DFT results

When a vacant Al site in 2H-aluminium nitride (charge -1, spin 1, about Cs symmetry, nucleus: Al with 4 N at 1.86 to 1.90 Å, 1.89 Å from the atom with the most spin) is calculated with HSE06 hybrid DFT (remark: the isotropic part lacks core polarization), the ²⁷Al isotropic hyperfine coupling constant is -12.4 MHz and the axial hyperfine coupling constant b of ²⁷Al with A∥ = a + 2b is 0.58 MHz.

When O substituting for one Al atom in the outermost atomic layer of Al-terminated Al3Ta(110) (O relaxes off the site) is calculated with RPBE on rescaled rev-vdW-DF2 geometries (remark: the same calculation in rev-vdW-DF2 missed its lab check on pure metals), the incorporation energy of O in place of Al (vs. gaseous H2O less H2 for O, crystalline Al for the removed atom) is 0.50 eV and the segregation energy relative to the equivalent site 5.3 Å below the surface (negative if this site is favored) is -2.19 eV.

When Ru(acac)2(CO)2 adsorbed on Ru(0001) precovered with 1.9 acac per nm² (1.59 nm² cell, acac: acetylacetonate) is calculated with RPBE//rev-vdW-DF2 (remark: a rough estimate, and no saddle), the E_pen through the adlayer (relative to the gas phase) is 0.37 eV.

We ran DFT-LDA on tetragonal (P42/nmc) HfO2:Sr with Sr at a cation-site fraction of 3.12% and compensating V_O at an O-site fraction of 1.56% (clamped to the polar phase's (111) plane at +2% biaxial strain, in its own lowest orientation, one quasi-random Hf31SrO63 cell) (remark: the same calculation in r2SCAN+rVV10 missed its lab check; the tetragonal cell is distorted, and is tetragonal only on average) and found that its relative energy (polar Pca2_1 film = 0) is 13.9 meV per formula unit.

We ran r2SCAN meta-GGA on a vacant O site neighboring P replacing Si in α-quartz silicon(IV) oxide (charge -1) (remark: such values missed their lab check) and found that its O 1s E_B(defective) − E_B(pristine) in the initial-state picture for an atom 3.5 Å from the defect centre is -0.68 eV, its initial-state chemical shift of the O 1s binding energy with respect to the defect-free host, averaged over 2 atoms located 3.6 Å from the center of the defect is -0.60 eV, its O 1s E_B(defective) − E_B(pristine) in the initial-state picture for an atom 3.7 Å from the defect centre is -0.68 eV, its O 1s E_B(defective) − E_B(pristine) in the initial-state picture for an atom 3.9 Å from the defect centre is -0.62 eV and its O 1s E_B(defective) − E_B(pristine) in the initial-state picture for an atom 4.8 Å from the defect centre is -0.99 eV.

We ran ωB97X-D3(BJ) on gaseous CS2⁺ (doublet, cation of: carbon disulfide) and found that its net Hirshfeld charge on the C atom is 0.07 e, its Hirshfeld charge q(S) per atom is 0.47 e, its Hirshfeld spin on C is -0.11 and its Hirshfeld ρ_s per S atom is 0.55.

When Zn and Ge co-doped wurtzite AlN (12.5% and 12.5% of cation sites, respectively) (stress-free, one quasi-random Al36Zn6Ge6N48 cell, single domain) is calculated with r²SCAN+rVV10 (remark: not checked against measurements), the e33 piezoelectric coefficient is 1.22 C m⁻², the e31 piezoelectric coefficient is -0.54 C m⁻², the e15 piezoelectric coefficient is -0.33 C m⁻² and the e31,f is -0.87 C m⁻².

We ran r2SCAN meta-GGA on a Ga atom (bonded to 4 O; 2.34 Å from the defect) at interstitial H (charge +1; as a hydroxyl; nearest metals Ga at 2.3 Å, In at 2.5 Å, In at 2.8 Å, In at 3.1 Å and Zn at 3.2 Å) in amorphous InGaZnO4 (cooled at 3 K/ps) (remark: such values missed their lab check; a learned potential made the glass) and found that its C_Q(⁷¹Ga) is 16.0 MHz and its asymmetry parameter of the nuclear quadrupole interaction is 0.48.